Calculated properties

At the r2SCAN meta-GGA level, Sr₂HfS₄ (Pbca, No. 61) shows a shear modulus of 23 GPa and a Young's modulus of 62 GPa.